First-principles data

Gd₂SiBr₂ in P3̄m1 by hybrid DFT (HSE06) => theoretical energy gap 0.35 eV